DFT results

Task: estimate the r2SCAN+rVV10 result for the band of the O-H stretch of hydrogen-bonded OH bonded to Ga and In (one mode per cell) at the reacting site after the step O-SiH3* + H2O → O-SiH2(OH)* + H2 (earlier: SiH3(NiPr2) binds at O-H and loses NiPr2 as HNiPr2) on InGaZnO4 (amorphous, surface OH: 6.9 nm⁻²) (1.2 nm² cell) (remark: not checked against measurements; one small patch, and a learned potential made the glass; the product may have lower forms).
Answer: infrared intensity I⊥ (per cell, field perpendicular to the surface plane) 14 km/mol

Task: estimate the DFT-PBEsol result for the band of the Si-O stretch of O bonded to Si and Y (the lower in wavenumber of 2 such; one mode per cell) at the reacting site after the step Y-O-H* + HfCl4 → Y-O-HfCl3* + HCl (earlier: YCp3 binds at O-H and loses Cp as CpH, then H2O replaces the grafted group's Cp with OH, releasing CpH (twice)) on OH-terminated α-cristobalite SiO2(101) with 4.9 single Si-OH groups per nm² (1.6 nm² cell) (remark: not checked against measurements; another conformer than in r2SCAN+rVV10; one OH had gained or lost an atom beforehand, which the equation doesn't show; the product may have lower forms).
Answer: infrared intensity I⊥ (per cell, field perpendicular to the surface plane) 0.5 km/mol